Formula, Symmetry, Theory, Mean energy of a set of vacancies [eV]
Nb2Co, I4/mcm, r2SCAN meta-GGA, 2.56
U3Fe6Ge2, Im-3m, r2SCAN meta-GGA, 1.65
ScAgGe, P-62m, r2SCAN meta-GGA, 1.20
FeCo4Ni4, I4/mmm, r2SCAN meta-GGA, 1.69
CaRh3, C2/m, r2SCAN meta-GGA, 1.42
Ni3Rh2, R-3m, r2SCAN meta-GGA, 1.71
MnBe2Si, I-4m2, r2SCAN meta-GGA, 1.84
Mn3Co4Ge, R-3m, r2SCAN meta-GGA, 1.41
CrB-type CaSi, -, r2SCAN meta-GGA, 1.43
NiBi3, Pnma, r2SCAN+rVV10, 0.30
YOs2Si2, I4/mmm, r2SCAN meta-GGA, 2.85
La2CuSb4, P-4m2, r2SCAN meta-GGA, 1.41
Sr3In8Sn3, Cm, r2SCAN+rVV10, 0.24
Nd5Pd2Bi, I4/mcm, r2SCAN meta-GGA, 0.80
TaCo2Al5, I4/mmm, r2SCAN meta-GGA, 1.44
NbSiSb, P4/nmm, r2SCAN meta-GGA, 2.26